Simulation summary

| compound | space group | case | method | remark | theoretical band gap [eV] |
|---|---|---|---|---|---|
| monoclinic ordered In0.25Al0.5Ga0.25As0.25Sb0.75 | Pm | - | DFT (LDA) | doubtful: the gap is so narrow that the bands may be crossed or inverted | 0.05 |
| Th2NSbO | P3m1 | on the lattice of Th2NAsO | HISS | - | 0.74 |
| orthorhombic ScNb2Mo | Immm | - | HSE12s | - | 0.00 |
| orthorhombic ordered PbSbO2Br0.5Cl0.5 | Amm2 | [001] axis strained uniaxially by -0.8% | sX-LDA | - | 2.50 |
| tetragonal SrCa2LaRh | P4/mmm | - | HISS | - | 0.00 |
| monoclinic BaCaSn3O8 | Cm | - | B3LYP | - | 4.11 |
| hexagonal Na2AgAuS2 | P-6m2 | - | DFT-PBEsol | - | 0.00 |
| hexagonal Y5Mg | P-6m2 | - | hybrid DFT (HSE06) | - | 0.00 |